compound & symmetry & method & HSE06 hole DOS mass [m_0] \\
\hline
mercury zinc sulfide (HgZn4S5) & I-4 & HSE06 with spin-orbit coupling where it matters, at 300 K & 1.54 \\
strontium lanthanum copper selenide (SrLaCuSe3) & Pnma & HSE06 with spin-orbit coupling where it matters, at 300 K & 0.87 \\
AgAl3As2Te2 & P-4m2 & HSE06 with spin-orbit coupling where it matters, at 300 K & 1.14 \\
Ag3PS4 & Pmn21 & HSE06 with spin-orbit coupling where it matters, at 300 K & 1.11 \\
HgCdSeS & R3m & HSE06 with spin-orbit coupling where it matters, at 300 K & 0.49 \\
SrPo & Fm-3m & HSE06 with spin-orbit coupling where it matters, at 300 K & 0.53 \\
Ag2HgGeTe4 & I-4 & HSE06 with spin-orbit coupling where it matters, at 300 K & 0.53 \\
barium copper tin sulfide (BaCu2SnS4) & P3121 & HSE06 with spin-orbit coupling where it matters, at 300 K & 1.12 \\
MgGa2SiN4 & I-42m & HSE06 with spin-orbit coupling where it matters, at 300 K & 1.75 \\
lead tin telluride (PbSnTe2) & R-3m & HSE06 with spin-orbit coupling where it matters, at 300 K & 0.09 \\
AgZn2InTe4 & I-42m & HSE06 with spin-orbit coupling where it matters, at 300 K & 0.40 \\
BaCuSeF & P4/nmm & HSE06 with spin-orbit coupling where it matters, at 300 K & 1.65 \\